First-principles data

Crystal, Method, Remark, Nearest-neighbour distance to Rh at the saddle point for the most facile hop [Å], "Height h at the TS of the most favorable hop, above the top atom of the clean surface [Å]", Bader partial charge at the lowest-barrier hop's transition state [e], Absolute Hirshfeld spin moment of the adatom at the saddle point of the easiest hop [μ_B]
a single V adatom on Rh(110), DFT (PBEsol), functionals disagree on its spin, 2.22, 0.91, 0.97, 0.00